First-principles data

formula & case & functional & remark & core-level C 1s binding-energy shift (relative to C bonded to 2 N in gaseous IMe) [eV] & initial-state part of the C 1s shift (relative to C bonded to 2 N in gaseous IMe) [eV] & final-state (screening) part of the C 1s shift (relative to C bonded to 2 N in gaseous IMe) [eV] \\
\hline
amorphous SiO₂ surface at a coverage of 4.1 OH per nm² & C atom (bonded to 2 N, and to Si of the surface) of intact adsorbed 1,3-dimethylimidazol-2-ylidene, coverage 0.69 per nm² & r2SCAN ΔSCF on r2SCAN+rVV10 geometries & not checked against measurements; one small patch, and a learned potential made the glass; the surface is metastable, as it has a lower form; at best metastable, as a reacted form is lower & 2.07 & 2.87 & -0.80 \\